{"formula": "clean Ru(0001)", "case": "surface Ru atom (bonded to 9 Ru, and to Ru of the adsorbate; level with the adsorbate-free surface's top heavy atom; one of 3 alike) beside the adsorbed product of the step Ru(EtCp)2 → Ru(EtCp)* + EtCp*, adsorbed at a surface density of 0.99 × 10¹⁴ per cm²", "xc": "r2SCAN on r2SCAN+rVV10 geometries", "remark": "the product may have lower forms", "ground-state Bader charge of Ru [e]": -0.03, "Bader charge of Ru with the core hole (hole charge included) [e]": -0.33}